Crystal, Symmetry, System, Theory, Remark, Result
Ba₂Ru₇O₁₈, P1̄, Coᵢ, DFT-r2SCAN, -, partial atomic volume of a single added Co atom 6.8 Å^3; change in total magnetic moment of the cell on adding one Co atom 0.00 μB
Bi2Mg4O9, P-3c1, interstitial Co, DFT-r2SCAN, -, partial atomic volume of a single added Co atom 14.2 Å^3; change in total magnetic moment of the cell on adding one Co atom 1.16 μB
Ca₂NiPtP₂, Pmc2₁, Coᵢ, DFT-r2SCAN, with one Ni atom pushed out of its site, partial atomic volume of a single added Co atom 3.2 Å^3
YGe₆₄, P4̄3m, Coᵢ, DFT-r2SCAN, with one Ge atom pushed out of its site, partial atomic volume of a single added Co atom 4.7 Å^3
Zn₂TeSe, P4̄m2, Coᵢ, r2SCAN+rVV10, -, partial atomic volume of a single added Co atom 9.0 Å^3; change in total magnetic moment of the cell on adding one Co atom 2.04 μB
Ni₇PdSi₈, P1̄, Coᵢ, DFT-r2SCAN, with one Ni atom pushed out of its site, partial atomic volume of a single added Co atom 11.2 Å^3
Sr₄Bi₆O₁₉, I23, Coᵢ, DFT-r2SCAN, -, partial atomic volume of a single added Co atom 22.0 Å^3; change in total magnetic moment of the cell on adding one Co atom 3.97 μB
MgCd₂Se₂S, Cmc2₁, Coᵢ, r2SCAN+rVV10, -, partial atomic volume of a single added Co atom 9.3 Å^3; change in total magnetic moment of the cell on adding one Co atom 1.12 μB
In₃GaBi₄, P4̄3m, Coᵢ, r2SCAN+rVV10, -, partial atomic volume of a single added Co atom -151.5 Å^3; change in total magnetic moment of the cell on adding one Co atom 0.00 μB
Ti₃AlC₄, Pm3̄m, Coᵢ, DFT-r2SCAN, -, partial atomic volume of a single added Co atom 15.2 Å^3; change in total magnetic moment of the cell on adding one Co atom 0.00 μB